We ran PBEsol on ZrFeH2 [Cmmm, orthorhombic] and found that its density is 7.234 g/cm³, its mean distance to the nearest neighbour is 1.914 Å, its lattice constant a is 6.354 Å, its lattice constant b is 7.285 Å, its lattice constant c is 2.957 Å and its mean distance from the Zr site to its 7 nearest neighbours is 2.161 Å.
When Nb2O5 [Cmmm, orthorhombic] is calculated with PBEsol, the density is 4.597 g/cm³, the mean distance to the nearest neighbour is 1.929 Å, the lattice constant a is 3.826 Å, the lattice constant b is 13.03 Å, the lattice constant c is 3.853 Å and the mean distance from the Nb site to its 6 nearest neighbours is 1.987 Å. Experiment gives Nb2O5 (phase not stated) a density of 4.47 g/cm³ (given as specific gravity).
When LaTe [P6_3mc, hexagonal] is calculated with r²SCAN, the density is 4.954 g/cm³, the mean distance to the nearest neighbour is 3.102 Å, the lattice constant a is 4.655 Å, the lattice constant c is 9.521 Å and the shortest distance from La to another atom is 3.102 Å. Experimentally, LaTe (cubic, Fm-3m) has a density of 6.68 g/cm³ (theoretical density).
We ran PBE on Ta2O5 [Cmmm] and found that its density is 7.434 g/cm³, its mean distance to the nearest neighbour is 1.947 Å, its lattice constant a is 3.866 Å, its lattice constant b is 13.14 Å, its lattice constant c is 3.886 Å and its shortest distance from Ta to another atom is 1.912 Å. Experimentally, Ta2O5 (phase not stated) has a density of 8.2 g/cm³ (given as specific gravity).
When Sb3S4 [P6_3/m, hexagonal] is calculated with PBE, the density is 4.559 g/cm³, the mean distance to the nearest neighbour is 2.687 Å, the lattice constant a is 10.47 Å, the lattice constant c is 3.789 Å and the mean distance from the Sb site to its 8 nearest neighbours is 3.121 Å.
We ran rev-vdW-DF2 on Sn4SSeTe6 [Pm] and found that its density is 6.335 g/cm³, its mean distance to the nearest neighbour is 2.876 Å, its lattice constant a is 7.279 Å, its lattice constant b is 4.189 Å, its lattice constant c is 11.63 Å and its β of the conventional cell is 92.43 °.
We ran LDA on SnTiO2Te [Pmm2] and found that its density is 5.679 g/cm³, its mean distance to the nearest neighbour is 2.183 Å, its lattice constant a is 3.655 Å, its lattice constant b is 4.921 Å and its mean distance from the Te site to its 4 nearest neighbours is 2.808 Å.
We ran PBE on Zr3GeO8 [C2/m] and found that its density is 5.365 g/cm³, its mean distance to the nearest neighbour is 2.004 Å, its lattice constant a is 9.528 Å, its lattice constant b is 6.395 Å, its lattice constant c is 4.819 Å and its β of the conventional cell is 90.18 °.
We ran PBEsol on ZrSiO4 [Pmc21] and found that its density is 2.959 g/cm³, its mean distance to the nearest neighbour is 1.754 Å, its lattice constant a is 5.966 Å, its lattice constant b is 8.257 Å, its lattice constant c is 4.176 Å and its mean distance from the Zr site to its 4 nearest neighbours is 2.023 Å. Experimentally, ZrSiO4 (zircon, I41/amd) has a density of 4.69 g/cm³ (single crystal).
We ran PBEsol on Sn2Si5 [R3m, rhombohedral] and found that its density is 3.793 g/cm³, its mean distance to the nearest neighbour is 2.429 Å, its lattice constant a is 4.033 Å, its lattice constant c is 70.45 Å and its mean distance from the Sn site to its 4 nearest neighbours is 2.609 Å.
When Lu2InGaSe6 [P-6m2, hexagonal] is calculated with PBEsol, the density is 6.356 g/cm³, the mean distance to the nearest neighbour is 2.644 Å, the lattice constant a is 4.339 Å, the lattice constant c is 16.16 Å and the mean distance from the Lu site to its 6 nearest neighbours is 2.847 Å.
When Cs2LiMnC6N6 [Fm-3m] (-1% uniaxial strain along [110]) is calculated with PBE, the density is 2.612 g/cm³, the mean distance to the nearest neighbour is 1.616 Å, the shortest distance from N to its first shell of neighbours is 1.177 Å, the longest distance from N to its first shell of neighbours is 1.177 Å and the mean transverse strain is 0.431 %.
When PdPt3Se3Te [Pm, monoclinic] is calculated with PBEsol, the density is 9.757 g/cm³, the mean distance to the nearest neighbour is 2.451 Å, the lattice constant a is 6.523 Å, the lattice constant b is 3.724 Å, the lattice constant c is 7.401 Å and the β of the conventional cell is 90.19 °.
When zinc-blende CdSe [F-43m] is calculated with PBEsol, the density is 5.650 g/cm³, the mean distance to the nearest neighbour is 2.634 Å, the lattice constant a is 6.082 Å and the mean distance from the Se site to its 4 nearest neighbours is 2.634 Å. Experiment gives CdSe (F-43m) a density of 5.655 g/cm³ (zincblende, 300 K) and a = 6.052 Å (zincblende, 300 K).
We ran PBEsol on Sr2TiTaO6 [P4/mmm, tetragonal] and found that its density is 6.655 g/cm³, its mean distance to the nearest neighbour is 2.146 Å, its lattice constant a is 5.603 Å, its lattice constant c is 3.974 Å and its mean distance from the Ta site to its 6 nearest neighbours is 1.984 Å.
We ran PBE on TiS [P6_3/mmc, hexagonal] and found that its density is 4.466 g/cm³, its mean distance to the nearest neighbour is 2.480 Å, its lattice constant a is 3.257 Å, its lattice constant c is 6.468 Å and its shortest distance from Ti to another atom is 2.480 Å. Measurements on it find a density of 4.57 g/cm³ (x-ray) and a = 3.299, c = 6.38 Å (NiAs type, 298 K).
When Zr5CN4 [R-3m, rhombohedral] is calculated with LDA, the density is 7.362 g/cm³, the mean distance to the nearest neighbour is 2.270 Å, the lattice constant a is 3.226 Å, the lattice constant c is 39.36 Å and the mean distance from the Zr site to its 6 nearest neighbours is 2.278 Å.
We ran PBE on Na2H2NI [Pm, monoclinic] and found that its density is 2.966 g/cm³, its mean distance to the nearest neighbour is 1.890 Å, its lattice constant a is 4.441 Å, its lattice constant b is 3.320 Å, its lattice constant c is 7.174 Å and its β of the conventional cell is 90.19 °.
When Li3NbS4 [P-43m, cubic] (biaxially strained by +0.75% in the (001) plane) is calculated with PBEsol, the density is 1.824 g/cm³, the mean distance to the nearest neighbour is 2.361 Å, the shortest distance from S to its first shell of neighbours is 2.266 Å, the longest distance from S to its first shell of neighbours is 2.524 Å and the strain normal to the (001) plane is -0.068 %. In experiments on unstrained Li3NbS4 (rock salt), the density is 2.92 g/cm³ (powder, mechanochemically prepared, may contain amorphous phase, gas pycnometry).
When RhAgCu4 [R-3m, rhombohedral] is calculated with PBEsol, the density is 8.409 g/cm³, the mean distance to the nearest neighbour is 2.465 Å, the lattice constant a is 3.750 Å, the lattice constant c is 22.62 Å and the mean distance from the Rh site to its 8 nearest neighbours is 2.451 Å.
When Hf3SnO8 [P-4m2, tetragonal] is calculated with PBEsol, the density is 9.845 g/cm³, the mean distance to the nearest neighbour is 2.045 Å, the lattice constant a is 3.556 Å, the lattice constant c is 10.43 Å and the mean distance from the Sn site to its 4 nearest neighbours is 2.055 Å.
We ran PBEsol on thiospinel Co3S4 (+0.75% [001] uniaxial strain) and found that its density is 5.280 g/cm³, its mean distance to the nearest neighbour is 2.131 Å, its shortest distance from Co to its first shell of neighbours is 2.093 Å, its longest distance from Co to its first shell of neighbours is 2.230 Å and its mean transverse strain is -0.260 %. Measurements on unstrained Co3S4 (linnaeite, Fd-3m) find a density of 4.877 g/cm³ (298 K, X-ray cell volume).
When SnCdO2 [Amm2, orthorhombic] is calculated with PBE+D3(BJ), the density is 6.538 g/cm³, the mean distance to the nearest neighbour is 2.178 Å, the lattice constant a is 3.438 Å, the lattice constant b is 4.194 Å, the lattice constant c is 9.269 Å and the mean distance from the Cd site to its 3 nearest neighbours is 2.292 Å.
When Sn2HfTiO6 [Fm-3m] is calculated with r²SCAN, the density is 7.207 g/cm³, the mean distance to the nearest neighbour is 2.141 Å, the lattice constant a is 8.020 Å and the mean distance from the Sn site to its 12 nearest neighbours is 2.836 Å.
When β-CoAl (+0.75% [001] uniaxial strain) is calculated with PBEsol, the density is 6.325 g/cm³, the mean distance to the nearest neighbour is 2.447 Å, the shortest distance from Al to its first shell of neighbours is 2.447 Å, the longest distance from Al to its first shell of neighbours is 2.447 Å and the mean transverse strain is -0.218 %. In experiments on unstrained CoAl (B2, Pm-3m), the density is 6.14 g/cm³ (from lattice parameters).
When NbReS3Te [P3m1, trigonal] is calculated with PBE+D3(BJ), the density is 7.419 g/cm³, the mean distance to the nearest neighbour is 2.480 Å, the lattice constant a is 3.279 Å, the lattice constant c is 12.09 Å and the mean distance from the Nb site to its 6 nearest neighbours is 2.460 Å.
We ran PBEsol on SrV2As2 [P-3m1, trigonal] and found that its density is 5.558 g/cm³, its mean distance to the nearest neighbour is 2.582 Å, its lattice constant a is 3.939 Å, its lattice constant c is 7.545 Å and its mean distance from the V site to its 4 nearest neighbours is 2.470 Å.
We ran PBEsol on TiO2 [P3121] and found that its density is 2.245 g/cm³, its mean distance to the nearest neighbour is 1.808 Å, its lattice constant a is 5.712 Å, its lattice constant c is 6.273 Å and its mean distance from the Ti site to its 4 nearest neighbours is 1.808 Å. In experiments on TiO2 (tetragonal), the density is 4.24 g/cm³ (X-ray).
We ran PBEsol on Mg2GeO4 [Fd-3m, cubic] (biaxially strained by -1% in the (110) plane) and found that its density is 4.425 g/cm³, its mean distance to the nearest neighbour is 1.859 Å, its shortest distance from O to its first shell of neighbours is 1.782 Å, its longest distance from O to its first shell of neighbours is 1.786 Å and its strain normal to the (110) plane is 0.658 %. Experiment gives unstrained Mg2GeO4 (spinel, Fd-3m) a density of 4.389 g/cm³ (single crystal, 298 K).
We ran PBEsol on NiGeC [F-43m] and found that its density is 6.869 g/cm³, its mean distance to the nearest neighbour is 2.241 Å, its lattice constant a is 5.175 Å and its mean distance from the Ge site to its 4 nearest neighbours is 2.241 Å.
When WNbSi4 [C2/m, monoclinic] is calculated with LDA, the density is 7.869 g/cm³, the mean distance to the nearest neighbour is 2.618 Å, the lattice constant a is 8.566 Å, the lattice constant b is 3.213 Å, the lattice constant c is 6.433 Å and the β of the conventional cell is 111.9 °.
We ran PBEsol on YGa2 [P6/mmm, hexagonal] and found that its density is 6.257 g/cm³ and its mean distance to the nearest neighbour is 2.649 Å.